Simulation summary

Q: What does DFT-HSE06 give for O interstitial in amorphous In2O3 (site optimized at q = 0 to a peroxide unit, with In neighbors 2.23, 2.31 and 2.49 Å from one O and 2.16 and 2.43 Å from the other) (remark: a learned potential made the glass; not checked against measurements, and a related check on crystals missed; a single hole may be bound too weakly; one site in one model)?
A: The U_eff is -0.65 eV.

Q: What does HISS give for O vacancy in the vicinity of the a-InGaZnO4/a-Al2O3 interface (distance to interface 1 = 0.2 Å, in a-InGaZnO4, nearest neighbors 1 × Al, 1 × Ga, 1 × Zn) (remark: one site in one model; a lower structure may be missing; the same calculation in HSE06 missed its lab check)?
A: The effective correlation energy U_eff at charge state +1 is -1.25 eV.

Q: What does DFT-r2SCAN give for substitutional N at the O site in low-density amorphous InGaZnO4 (ρ = 5.53 g/cm³) (mean across sites) (remark: a learned potential made the glass; not checked against measurements, and a related check on crystals missed; a single hole may be bound too weakly)?
A: The U_eff is 0.23 eV.

Q: What does DFT-r2SCAN give for interstitial O in amorphous In-Zn oxide (In:Zn = 1:3) (at a site where it rests at charge 0 as a peroxide ion, with O bonded to Zn at 2.08 Å, In at 2.27 Å, and O bonded to Zn at 2.02 Å, Zn at 2.02 Å, Zn at 2.05 Å) (remark: a learned potential made the glass; not checked against measurements, and a related check on crystals missed; a single hole may be bound too weakly; one site in one model; includes a lasting rearrangement of the glass)?
A: The U_eff is -0.58 eV.

Task: estimate the TASK result for C on Si's site near the interface of nitrided SiO2 on the polar faces of 4H-SiC (5.8 Å into the 4H-SiC from interface 1, the Si face, (0001), of 4H-SiC against nitrided SiO2, at a site bonded to 4 C) (remark: one site in one model; the same calculation in HSE06 missed its lab check).
Answer: effective correlation energy U_eff at charge state +1 0.25 eV, effective correlation energy U_eff at charge state 0 3.43 eV and effective correlation energy U_eff at charge state -1 -0.11 eV

Q: What does TASK give for interstitial hydrogen near the 4H-SiC(0001)/Al2O3 interface (5.2 Å into the 4H-SiC from interface 1, the Si face, (0001), of 4H-SiC against Al2O3, bonded to 1 C + 1 Si at charge +1, bonded to 4 Si at charge -1) (remark: one site in one model; the same calculation in HSE06 missed its lab check)?
A: The effective correlation energy U_eff at charge state 0 is -1.50 eV.

Q: What does TASK give for the H interstitial at the SiO2/Si0.75Ge0.25(001) interface (Si0.75Ge0.25 strained to Si) (2.0 Å inside a-SiO2 from interface 2, coordinated by 1 O (q = +1) or 1 H (q = -1)) (remark: one site in one model; the defect moves or rebonds away from this site; its depth differs with its charge; the same calculation in HSE06 missed its lab check)?
A: The effective correlation energy U_eff at charge state 0 is 0.34 eV.

Task: estimate the DFT-HSE06 result for O interstitial in amorphous In-Ga-O (In:Ga = 1:2) (at a site where it rests at charge 0 as a peroxide ion, with O bonded to Ga at 1.82 Å, and O bonded to Ga at 1.81 Å, Ga at 2.22 Å) (remark: a learned potential made the glass; not checked against measurements, and a related check on crystals missed; a single hole may be bound too weakly; one site in one model; includes a lasting rearrangement of the glass; a lower form of another sort isn't counted).
Answer: U_eff -1.45 eV